[OFR2] MgAlInSnO6 in R3: ΔE_mix vs. R3 MgIn₂SnO₆ and R3 MgAl₂SnO₆ = 13.71 meV atom⁻¹